Calculated properties

| formula | space group | functional | result |
|---|---|---|---|
| VRhPdCu | P4mm | r2SCAN | magnitude of C<sub>Q</sub>(Cu) 13.0 MHz; frequency of the uppermost Cu NQR line 6.48 MHz |
| RbNa2InBr4 | P2/m | r2SCAN+rVV10 | magnitude of C<sub>Q</sub>(In) 33.2 MHz; frequency of the uppermost In NQR line 5.52 MHz |
| LiVSeS | P63mc | r2SCAN | magnitude of C<sub>Q</sub>(V) 4.39 MHz; frequency of the uppermost V NQR line 0.912 MHz; zz component of the Se electric-field-gradient tensor in its principal axis system -4.86 ×10²¹ V/m²; η of the EFG at Se 0.14; zz component of the S electric-field-gradient tensor in its principal axis system -2.36 ×10²¹ V/m²; η of the EFG at S 0.13 |
| CaMg<sub>2</sub>Rh<sub>2</sub> | P4/mbm | r2SCAN | magnitude of C<sub>Q</sub>(Mg) 4.12 MHz; frequency of the uppermost Mg NQR line 1.14 MHz; zz component of the Rh electric-field-gradient tensor in its principal axis system -9.38 ×10²¹ V/m²; η of the EFG at Rh 0.20 |
| Pt2CoGe | Fmmm | r2SCAN | magnitude of C<sub>Q</sub>(Ge) 24.0 MHz; frequency of the uppermost Ge NQR line 3.86 MHz |
| SrPtGa<sub>2</sub>Ge | Imm2 | r2SCAN | magnitude of C<sub>Q</sub>(Ge) 13.3 MHz; frequency of the uppermost Ge NQR line 2.04 MHz |
| CoGa<sub>2</sub>Al | Cmcm | r2SCAN | magnitude of C<sub>Q</sub>(Ga) 20.1 MHz; frequency of the uppermost Ga NQR line 10.3 MHz; zz component of the Al electric-field-gradient tensor in its principal axis system -3.69 ×10²¹ V/m²; η of the EFG at Al 0.68; magnitude of C<sub>Q</sub>(Al) 13.1 MHz; frequency of the uppermost Al NQR line 3.65 MHz |
| La<sub>2</sub>PdPt<sub>2</sub> | Immm | r2SCAN | magnitude of C<sub>Q</sub>(Pd) 257 MHz; frequency of the uppermost Pd NQR line 72.2 MHz |
| C<sub>9</sub>H<sub>9</sub>NO<sub>3</sub>S | P-1 | r2SCAN+rVV10 | magnitude of C<sub>Q</sub>(S) 8.77 MHz; frequency of the uppermost S NQR line 4.48 MHz |
| Ca3CuIn3Sn2 | P-62m | r2SCAN | magnitude of C<sub>Q</sub>(Cu) 2.79 MHz; frequency of the uppermost Cu NQR line 1.39 MHz; zz component of the In electric-field-gradient tensor in its principal axis system -7.27 ×10²¹ V/m²; η of the EFG at In 0.12; magnitude of C<sub>Q</sub>(In) 136 MHz; frequency of the uppermost In NQR line 22.6 MHz |
| EuAu<sub>2</sub>Cl<sub>8</sub> | I422 | r2SCAN+rVV10 | magnitude of C<sub>Q</sub>(Cl) 50.8 MHz; frequency of the uppermost Cl NQR line 25.6 MHz |
| NbCuGa | P2<sub>1</sub>/m | r2SCAN | magnitude of C<sub>Q</sub>(Cu) 2.19 MHz; frequency of the uppermost Cu NQR line 1.21 MHz; zz component of the Ga electric-field-gradient tensor in its principal axis system 6.52 ×10²¹ V/m²; η of the EFG at Ga 0.25; magnitude of C<sub>Q</sub>(Ga) 27.0 MHz; frequency of the uppermost Ga NQR line 13.6 MHz |
| LaScSe<sub>2</sub> | R3m | r2SCAN | magnitude of C<sub>Q</sub>(Sc) 3.83 MHz; frequency of the uppermost Sc NQR line 0.821 MHz |
| CaAu<sub>2</sub>Ga | R-3m | r2SCAN | magnitude of C<sub>Q</sub>(Ga) 36.1 MHz; frequency of the uppermost Ga NQR line 18.1 MHz |
| TlAgGeSe<sub>3</sub> | P2<sub>1</sub>/m | r2SCAN+rVV10 | magnitude of C<sub>Q</sub>(Ge) 25.0 MHz; frequency of the uppermost Ge NQR line 3.93 MHz |
| NaBiSnCl<sub>6</sub> | P-31c | r2SCAN+rVV10 | magnitude of C<sub>Q</sub>(Cl) 21.5 MHz; frequency of the uppermost Cl NQR line 11.3 MHz |